First-principles data

Compound	Case	Method	Result
α-cristobalite SiO2(101) surface with 4.9 single silanol groups/nm²	reaction OH* + phenol → OPh* + H2O (surface group's replacement), lateral cell size 1.63 nm²	r2SCAN+rVV10	TS bond length of the new H-O bond 1.14 angstrom; TS bond length of the new Si-O bond 1.96 angstrom; saddle-point distance R(O···H) of the bond broken in the reaction 1.27 angstrom; saddle-point distance R(Si···O) of the bond broken in the reaction 1.75 angstrom; TS imaginary frequency (lower bound) 889 cm⁻¹
hydroxyl-covered monoclinic HfO2(-111) with OH densities of 2.3 nm⁻² (terminal) and 2.3 nm⁻² (bridging)	C atom (bonded to H, O and 2 C; one of 4 alike) of intact adsorbed Hf(OiPr)4, areal coverage of 0.57 per square nanometer	r2SCAN+rVV10	C–H bond length 1.10 angstrom; C–O bond length 1.41 angstrom; C–C bond length 1.52 angstrom; z coordinate relative to the highest non-hydrogen atom of the slab without adsorbate 3.9 angstrom